First-principles data

At the DD-r²SCANH level, gallium oxide (space group Pbcn, #60) (under uniaxial strain of +2% in the [001] direction) shows a computed band gap of 5.3 eV. Measurements on unstrained Ga2O3 (β, C2/m) find a band gap of 5.0 eV.
According to DFT (PBEsol), ordered Ta$_{0.5}$Nb$_{0.5}$V$_{5}$ (space group C2/m, #12) has a bulk modulus of 193 GPa.
According to HSE06 hybrid DFT, TaNbCN (space group P6$_{3}$mc, #186) (remark: without LO-TO splitting) has a top optical phonon of 756 cm⁻¹.
According to r²SCAN+rVV10, CaSnS$_{2}$ (space group P4/mmm, #123) (biaxially strained by -3% in the (001) plane) has a volume of 22 Å³ per atom.
According to DFT (PBEsol), SrPt$_{2}$Cd$_{3}$ (space group P6/mmm, #191) has a lowest optical phonon at the zone centre (negative if imaginary) of 54.20 cm⁻¹.
According to DFT-LDA, Ni₃AgN (space group Pm3̄m, No. 221) (-3% biaxial strain in the (001) plane) has a volume of 10 Å³ per atom.
According to r2SCAN meta-GGA, MgLi$_{2}$SiTe$_{4}$ (space group I$\bar{4}$2m, #121) (under uniaxial strain of -1% in the [100] direction) has an energy relative to the unstrained cell of 0.215 meV/atom and a uniaxial stress, positive in tension of -0.223 GPa.
At the rSCAN level, Mg$_{4}$TaO$_{5}$ (space group I4/m, #87) (remark: doubtful: it includes the strain energy of another functional's geometry) shows an energy of formation of -2.4 eV per atom.
At the PET-OMAD-S (machine-learned potential) level, RuCu (space group P4/nmm, #129) shows an energy of formation of 0.2 eV per atom.
According to DFT (PBEsol), Cd3Zn2Te5 (space group R3m) (+3% uniaxial strain along [11-20], other dimensions held) (remark: without LO-TO splitting) has a top optical phonon of 181 cm⁻¹.
At the r2SCAN meta-GGA level, Sr$_{2}$CaInC (space group P4/mmm, #123) (remark: without LO-TO splitting) shows a top optical phonon of 299 cm⁻¹.
According to PET-OMAD-S (machine-learned potential), TiVW2N4 (space group Amm2) has an energy of formation of -1.1 eV per atom.
At the HSE06 hybrid DFT level, LiZrRhSn (space group F$\bar{4}$3m, #216) (biaxially strained by -1.5% in the (001) plane) shows a computed smallest direct gap of 2.359 eV.
At the HSE06 hybrid DFT level, Tl$_{2}$ZnF$_{4}$ (space group I4/mmm, #139) shows a computed band gap of 4.9 eV.
According to BEEF-vdW, VFeO3 (space group R3c) has an energy of formation of -1.8 eV per atom.
According to DFT (PBEsol), MgPb$_{2}$SnTe$_{4}$ (space group C2/m, #12) (3 GPa) has a lowest optical phonon at the zone centre (negative if imaginary) of 48.03 cm⁻¹.
At the DFT (PBEsol) level, CaIrCu (space group Imma, #74) (remark: without LO-TO splitting) shows a top optical phonon of 243 cm⁻¹.
At the HSE06 hybrid DFT level, Cu$_{2}$CdSiSeTe$_{3}$ (space group Cm, #8) (under uniaxial strain of -3% in the [100] direction) shows a longest distance from Se to its first shell of neighbours of 2.681 Å and a mean transverse strain of 0.929 %.
According to DFT (PBEsol), LaPtNiSi (space group R3m, #160) has a lowest optical phonon at the zone centre (negative if imaginary) of 83.49 cm⁻¹, a resistivity from phonons at 300 K (in the basal plane) of 12.91 μΩ cm, a resistivity from phonons at 300 K (along c) of 38.67 μΩ cm, an electron-phonon coupling constant λ of 0.366 and an electrons' mean free path at 300 K of 8.128 nm.
At the DFT (PBEsol) level, Mo2Ge (space group P-31m) shows a volume of 18 Å³ per atom.
At the r2SCAN meta-GGA level, YNi$_{2}$Al$_{3}$ (space group P6/mmm, #191) (remark: without LO-TO splitting) shows a top optical phonon of 493 cm⁻¹.
At the HSE06 hybrid DFT level, Na3MoO3F3 (space group R3) (-1.5% biaxial strain in the (0001) plane) shows a computed band gap of 5.6 eV.
At the r2SCAN meta-GGA level, VNi$_{5}$ (space group Cmmm, #65) shows a computed band gap of 0.0 eV.
At the r²SCAN+rVV10 level, Cr3Bi2 (space group R-3m) shows a computed band gap of 0.0 eV.
At the HSE06 hybrid DFT level, Zr$_{2}$Se (space group P6$_{3}$/mmc, #194) (biaxially strained by +0.5% in the (11$\bar{2}$0) plane) shows a computed band gap of 0.0 eV.
At the DFT-LDA level, Ti$_{3}$Ru (space group Immm, #71) (biaxially strained by +1% in the (001) plane) shows a computed band gap of 0.0 eV.
At the MS2 level, Ag2TiF6 (space group P-31m) shows an energy of formation of -2.3 eV per atom.
According to r2SCAN meta-GGA, Sr$_{2}$PdPtGe$_{6}$ (space group Amm2, #38) (remark: without LO-TO splitting) has a top optical phonon of 235 cm⁻¹.
According to DFT (PBEsol), Nb$_{4}$B$_{2}$SnTe (space group P$\bar{6}$m2, #187) (under uniaxial strain of -1.2% in the [11$\bar{2}$0] direction) has a volume of 16 Å³ per atom.
According to r2SCAN meta-GGA, Ga$_{3}$Al$_{2}$N$_{2}$As$_{3}$ (space group I$\bar{4}$m2, #119) (remark: without LO-TO splitting) has a top optical phonon of 529 cm⁻¹.
At the HSE06 hybrid DFT level, Ba2HfZrO6 (space group Fm-3m) shows a volume of 15 Å³ per atom.
According to PET-OMat-S (machine-learned potential), Ag$_{2}$Al (space group Cm, #8) has a lowest optical phonon at the zone centre (negative if imaginary) of 58.30 cm⁻¹.